Crystal & Space group & Case & Method & Remark & Result \\
\hline
ZrPtSn & F-43m, No. 216 & uniaxial strain ∥ [001]: +3% & PBEsol on HSE06 bands + spin-orbit coupling & - & directionally averaged electron mobility at room temperature 89.31 cm2/V·s; electron mobility μe in the loading direction at room temperature 96.11 cm2/V·s; average electron mobility perpendicular to the stress at room temperature 85.90 cm2/V·s; hole mobility μh at room temperature (averaged over directions) 194.3 cm2/V·s; longitudinal hole mobility μh (along the stress, T = 300 K) 166.6 cm2/V·s; average μh normal to the stress axis at room temperature 208.2 cm2/V·s \\
BaMg2PAs & P3m1, No. 156 & - & evGW0@r2SCAN & - & calculated band gap 1.94 eV \\
La2P & Pnnm, No. 58 & - & HSE12s & - & Debye temperature (elastic) 203.8 K \\
Sr2K2NiO2S2 & I4/mmm & - & PBEsol & - & ΔHf -1.43 eV atom⁻¹ \\
BeZn4SeTe4 & Imm2 & +1.5% biaxial strain in the (100) plane, other dimensions held & r2SCAN+D3(BJ) & - & calculated smallest direct gap 1.761 eV \\
GeS2 & I-42d & - & r2SCAN & - & lowest q = 0 optical phonon frequency ν_opt (minus sign if imaginary) 101.5 1/cm \\
FrPtClF5 & Cm, No. 8 & - & HSE06 & doubtful: it relaxed to a cell whose proportions differ from the given one's by over 8% & V/N 22.8 Å^3/atom \\
HfNiBi & F-43m, No. 216 & +1.5% (110) biaxial strain & SevenNet-0 (machine-learned potential) & - & V/N 20.5 Å^3/atom \\